## CHOH adsorbed on Ru(0001) precovered with 1.3 dmbd per nm², 1.59 nm² cell, dmbd: 2,3-dimethylbutadiene
optB88-vdW//rev-vdW-DF2 results
remark: the same calculation in rev-vdW-DF2 missed its lab check on clean surfaces; an adsorbed state may be short-lived; the clean surface's cell may differ in width
change in adsorption energy relative to the clean surface (positive = weaker binding): 0.06 eV

## SiH2CH3 on Co/Si-terminated CoSi(100) at an EtCp precoverage of 1.9 per nm², supercell area of 1.56 nm²
r²SCAN+rVV10//rev-vdW-DF2 results
remark: the same calculation in rev-vdW-DF2 missed its lab check on clean surfaces; the slab's lower magnetic state isn't used; the clean surface's cell may differ in width
change in adsorption energy relative to the clean surface (positive = weaker binding): 0.10 eV

## COOH* on hfac-precovered Rh(111) (1.3 hfac/nm²), 1.57 nm² cell, hfac: hexafluoroacetylacetonate
optB88-vdW//rev-vdW-DF2 results
remark: the same calculation in rev-vdW-DF2 missed its lab check on clean surfaces; the clean surface's cell may differ in width
change in adsorption energy relative to the clean surface (positive = weaker binding): -0.22 eV

## Mo(N(CH3)2)4 coadsorbed with 5.4 Si per nm² on Mo(321), supercell area of 1.67 nm²
r²SCAN+rVV10//rev-vdW-DF2 results
remark: the same calculation in rev-vdW-DF2 missed its lab check on clean surfaces; an adsorbed state may be short-lived; the clean surface was searched harder than the layer; it binds differently on the clean surface
change in adsorption energy relative to the clean surface (positive = weaker binding): 3.36 eV

## Ti(N(CH3)2)2Cl2 adsorbed on Si-terminated C54-TiSi2(111) precovered with 5.1 I per nm², supercell area of 1.36 nm²
RPBE//rev-vdW-DF2 results
remark: the same calculation in rev-vdW-DF2 missed its lab check on clean surfaces; it binds differently on the clean surface
change in adsorption energy relative to the clean surface (positive = weaker binding): 0.61 eV

## N2H4 on Ir(111) with 2.5 Me-amd nm⁻² preadsorbed, 1.61 nm² cell, Me-amd: N,N'-dimethylacetamidinate
r²SCAN+rVV10//rev-vdW-DF2 results
remark: the same calculation in rev-vdW-DF2 missed its lab check on clean surfaces; the clean surface's cell may differ in width
change in adsorption energy relative to the clean surface (positive = weaker binding): 0.53 eV